Computed values

Task: estimate the r²SCAN+rVV10 result for one Au atom adsorbed on the Al(111) slab with an applied equibiaxial tensile strain of 3%.
Answer: d_min(adatom–Al) at the lowest-energy adsorption site 2.48 Å, vertical adatom height in the most favourable adsorption site, referenced to the clean surface's outermost atom 1.69 Å, Bader charge at the most stable site -1.47 e, Hirshfeld spin moment (absolute value) of the adsorbed atom at its global-minimum adsorption site 0.00 μ_B and energy of the hcp hollow relative to the fcc hollow 0.041 eV